Within r2SCAN ΔSCF on r2SCAN+rVV10 geometries, a C atom (in C9H24HfN3; bonded to 3 H and N; one of 3 alike) of the adsorbed product of the step O-H* + Hf(NEtMe)4 → O-Hf(NEtMe)3* + HNEtMe on amorphous SiO2 with 4.1 OH groups/nm² (at a coverage of 0.69/nm²) (remark: not checked against measurements; one small patch, and a learned potential made the glass; the surface is metastable, as it has a lower form; the product may have lower forms) is found to have a C 1s core-level shift relative to C bonded to 3 H and one N in gas-phase Hf(NEtMe)4 of 0.38 eV, a carbon 1s chemical shift (initial-state part only) vs. C bonded to 3 H and N in gas-phase tetrakis(ethylmethylamino)hafnium of 0.75 eV and a ΔBE_final-state(C 1s) relative to C bonded to 3 H and N in TEMAHf(g) of -0.37 eV.